DFT results

* Ag2GeSTe2 (Cmc21), (010) surface, 7.3 Å film: PBEsol ionization potential (IP) 5.12 eV
* (010)-oriented Mg₃SSe₂ surface (Cc), 6.2 Å thin film: TASK ionization potential (IP) 6.18 eV
* (101)-oriented V₂MoO₆ surface (P4₂/mnm), 8.1 Å thin film: HSE06 ionization potential (IP) 5.61 eV
* (112̄0)-oriented Al₂BP₂As surface (P3m1), 9.2 Å thin film: TPSS ionization potential (IP) 5.14 eV
* CsAcSSe (R3m), (11-20) surface, 6.7 Å film: r2SCAN ionization potential (IP) 3.98 eV
* (112̄0)-oriented InSnBr₃ surface (R3̄), 7.8 Å thin film: PBEsol ionization potential (IP) 5.41 eV
* (100)-oriented Ba₂InO₃Cl surface (P4/nmm), 6.3 Å thin film: HSE06 ionization potential (IP) 5.37 eV
* SrCaNI (R-3m), (11-20) surface, 5.8 Å film: PBEsol+D3(BJ) ionization potential (IP) 2.54 eV
* Ca3Zn2As4 (C2/m), (010) surface, 8.2 Å film: MS-B86bl ionization potential (IP) 3.43 eV
* Ag2GeS3 (Cc), (010) surface, 12.1 Å film: PBEsol ionization potential (IP) 5.68 eV
* (110)-oriented Ag₂BiSbSe₄ surface (Imma), 14.3 Å thin film: HSE06 ionization potential (IP) 4.57 eV
* MnPt2Se6 (C2/m), sheet, 2 layers: LDA ionization potential (IP) 5.45 eV
* (001)-oriented SrLa₂SnO₆ surface (P2₁/c), 6.0 Å thin film: r2SCAN+D3(BJ) ionization potential (IP) 5.50 eV
* (110)-oriented ZnPo surface (F4̄3m), 15.5 Å thin film: HSE06 ionization potential (IP) 5.12 eV
* (100)-oriented In₅GaP₆ surface (C2), 12.3 Å thin film: MS0 ionization potential (IP) 5.37 eV
* Ba2MgH6 (Fm-3m), (111) surface, 13.8 Å film: PBEsol ionization potential (IP) 3.72 eV
* (010)-oriented MgCdZnS₃ surface (Imm2), 7.9 Å thin film: TASK ionization potential (IP) 6.36 eV
* Li2SrAsH (Cmcm), (100) surface, 8.4 Å film: PBEsol ionization potential (IP) 3.78 eV
* (110)-oriented Pb₃SnSe₃Te surface (P4mm), 12.6 Å thin film: r2SCAN ionization potential (IP) 4.07 eV
* (112̄0)-oriented BaCo₂F₆ surface (P3̄1m), 8.0 Å thin film: HISS ionization potential (IP) 8.05 eV
* Sn₄PtS₃Se₇ (Cm), atomically thin sheet, 2 monolayers: rVV10 (remark: doubtful) ionization potential (IP) 6.14 eV
* (112̄0)-oriented Na₃LaCl₆ surface (R3̄), 10.5 Å thin film: HSE12s ionization potential (IP) 7.92 eV
* HfZr₂S₃Se₃, atomically thin sheet: LDA ionization potential (IP) 6.04 eV
* (100)-oriented K₃H₂F surface (Immm), 5.8 Å thin film: HISS ionization potential (IP) 4.36 eV